Within r²SCAN (on a learned potential's structures, which DFT didn't relax again where its forces were small, with any size correction from that potential's own relaxations), CdNa2O2 (No. 60) (ion: Na, by: vacancy, directions: 1) is found to have a migration barrier for Na by vacancies along the easiest path of 0.18 eV.